DFT results

crystal  space group  case  method  remark  electron effective mass [m_0]
NbCoSi  F-43m  -  PBEsol  -  0.21
tetragonal Al2AsSb  P-4m2  -  WC  -  0.12
Pb2Zn2Se3Te  Cm  -  optPBE-vdW  doubtful  0.24
Bi3SbS4F4  Pm  -  r2SCAN+D3(BJ)  -  0.52
monoclinic Ge5S3Te2  C2/m  -  AK13  -  0.19
rhombohedral CdLiTeI  R3m  -  PBEsol+D3(BJ)  -  0.13
orthorhombic Mg2CaS3  Immm  -  r²SCAN  -  0.46
K2HgSe2  I4/mmm  -  PBEsol  -  0.37
trigonal Fe2BaO6  P-31m  -  r²SCAN  not the ground state; doubtful  2.33
Sc2PbTiO6  R3  -  SOGGA  -  2.95
monoclinic InKRb2I4  P2/m  -  SCAN  doubtful  0.55
rhombohedral Bi2CaSrBa2Br2  R3m  -  rev-vdW-DF2  -  0.19
rhombohedral MgLuPO  R-3m  -  PBEsol+D3(BJ)  -  0.33
rhombohedral Ga2In3B2P7  R3m  -  HSE06  -  0.20
orthorhombic RbH2I  Pmmn  -  r2SCAN+D3(BJ)  -  1.04
monoclinic SnCu2BeSe2S2  C2  -  r²SCAN  -  0.15
trigonal ZrGe2O6  P-31m  -  mTASK  doubtful  0.93
tetragonal ZnMgGe2As4  I-4  -  PBEsol+D3(BJ)  -  0.04
ZnInAlSeTe3  P1  -  r2SCAN+SOC  doubtful  0.43
rhombohedral TiAl2MgO6  R3  -  PBEsol  doubtful  4.03
rhombohedral AlGa5P2As4  R3  -  r²SCAN  -  0.14
rhombohedral WLiNa2O3F3  R3  -  AK13  doubtful  8.76
Na2Be2SbAs  P-3m1  2 + 2 superlattice  r²SCAN  -  0.52
cubic Ta2NaKO6  Fm-3m  -  r²SCAN  -  0.42